Computed values

| Formula | Symmetry | Case | Functional | Remark | Result |
|---|---|---|---|---|---|
| ScNi₂Sb | P6₃/mmc | (101̄0) surface, 3.6 Å slab | LDA | doubtful: it includes the strain energy of another functional's geometry | surface energy γ 2.1 J m⁻² |
| PdAu₃ | Pmm2 | Hᵢ⁰ center, 32-atom simulation cell | r²SCAN | - | DOS within ~0.4 eV of EF 0.311 states/eV per atom |
| Pt₂CoNi₃Cu₂Ru₈ | I4mm | - | PBEsol | - | mean atomic volume 13 Å^3/atom |
| hexagonal perovskite Ba₅Ta₄O₁₅ | - | As_O center (site 3 of 3), on 1 of 15 sublattice sites | LAK | doubtful | M_tot per cell 0.500 μ_B; maximum atom-resolved spin moment 0.197 μ_B |
| KLiMgO₂ | C2/m | (1 1 0) surface, 9.5 Å slab | rMGGAC | - | calculated lowest direct bandgap 2.625 eV |
| double perovskite MgLa₂GeO₆ | - | Eu_La center, on 1 of 6 sublattice sites | HSE06 | - | calculated widest band gap in the vicinity of the Fermi level 3.569 eV; calculated electronic gap between occupied and empty levels 2.433 eV; M_tot per cell 6 μ_B; maximum atom-resolved spin moment 5.969 μ_B |
| BaSr₂RhO₅ | Immm | (0 1 0) surface, 11.9 Å slab | optPBE-vdW | doubtful | electron work function 4.2 eV |
| CrB-type YGe | Cmcm | (110) surface, 7.9 Å film | optB88-vdW | - | DOS within ~0.2 eV of EF 0.883 states/eV per atom |
| ScFeSi | P4/nmm | Os_Fe center, on 1 of 8 sublattice sites | LDA | doubtful: it includes the strain energy of another functional's geometry | ΔE_sub 0.5 eV |
| KBrF6 | R-3m | (11-20) surface, 3.8 Å film | PBEsol | - | electron affinity 4.5 eV |
| ScTaGa | P4/nmm | (100) surface, 9.7 Å film | PBEsol+SOC | - | surface energy γ 2.1 J m⁻² |
| CuGa5 | I4/mcm | Co substituting for Cu, 1 in 4 | PBEsol | - | ΔE_sub -1.1 eV |
| MgSc₆Ir₅ | Immm | - | HSE06 | - | calculated VBM–CBM gap 0.0 eV |
| Sc₆GeSe₂S₃ | C2/m | Zr_Sc center (site 2 of 2), on 1 of 18 sublattice sites | r²SCAN | - | cell parameter a 6.550 Å; lattice constant b 11.35 Å; unit-cell parameter c 6.556 Å; average distance from the impurity site to the 6 nearest atoms 2.699 Å; relative change in mean atomic volume 0.062 % |
| AsSe2 | C2/m | sheet, 1 layer | vdW-DF2 | - | E_vac − E_VBM 5.3 eV |
| ordered W₀.₆₂₅Mo₀.₃₇₅ | P4/mmm | (1 1 0) surface, 4.4 Å slab | r2SCAN+SOC | - | electron work function 4.6 eV |